First-principles data

When Na₄LaNp₃Se₈ (space group R-3m) is calculated with r2SCAN+rVV10 shifted to the HSE06 gap, the theoretical onset above band gap is 0.19 eV, the onset of direct absorption at 10 per μm is 2.25 eV, the direct absorption at 589 nm is 7.0 per μm and the efficiency of an ideal solar cell 0.5 μm thick by direct absorption is 24.5 %.

We ran r2SCAN+rVV10 shifted to the HSE06 gap on KNaZnTe₂ (space group C2/c) and found that its theoretical onset above band gap is 0.15 eV, its onset of direct absorption at 10 per μm is 3.31 eV, its direct absorption at 589 nm is 0.00 per μm and its efficiency of an ideal solar cell 0.5 μm thick by direct absorption is 7.1 %.

We ran r2SCAN+U shifted to the HSE06 gap on Cu₂NiF₈ (space group P2₁/c) and found that its theoretical onset above band gap is 0.07 eV, its onset of direct absorption at 10 per μm is 2.60 eV, its direct absorption at 589 nm is 0.00 per μm and its efficiency of an ideal solar cell 0.5 μm thick by direct absorption is 16.3 %.

When TlBrF₂ (space group C2/m) is calculated with r2SCAN+rVV10 shifted to the HSE06 gap, the theoretical onset above band gap is 0.20 eV, the onset of direct absorption at 10 per μm is 3.54 eV, the direct absorption at 589 nm is 0.00 per μm and the efficiency of an ideal solar cell 0.5 μm thick by direct absorption is 7.4 %.